Bi3TeS2 (P-3m1) by HSE06 with spin-orbit coupling → excess of the least direct gap over the band gap by HSE06 with spin-orbit coupling 0.03 eV, narrowing of HSE06's band gap by spin-orbit coupling -0.12 eV
Nb12NiSi5 (No. 97) by DFT (r2SCAN) → mean energy of a set of vacancies 2.93 eV
HfS2 (No. 186) by r2SCAN+D4 → theoretical least direct gap 2.25 eV
Pa3P4 (I-43d), (321) surface by DFT (r2SCAN) → surface energy 1.41 J/m2
Tl4MnRu3O14 (No. 166) by DFT (r2SCAN) → energy to give off O2 1.23 eV per molecule, mass that the first step gives off as O2 0.7 %
Mg9Hg8Br18 (P-3m1), (01-11) surface by DFT (r2SCAN) (remark: perhaps lowered by a distortion) → surface energy 0.12 J/m2
Ti2GaN (No. 63) by revTPSS → net moment 0.00 μB/atom
MgZr3Sn3O13 (No. 173), H_i by derived from HSE06, and from the study of a defect (r2SCAN, against HSE06's band edges, with one trapped carrier's self-interaction removed), and from the study of a defect (r2SCAN, against HSE06's band edges) → formation energy of H⁺ at hydrogen's donor level 1.76 eV